First-principles data

crystal & symmetry & theory & result \\
\hline
Ni6Sn5 & C2/c & r2SCAN & shear modulus 67 GPa; Young's modulus 172 GPa \\
Zn12Sn5Si7N24 & P1 & r²SCAN+rVV10 & computed band gap 2.19 eV \\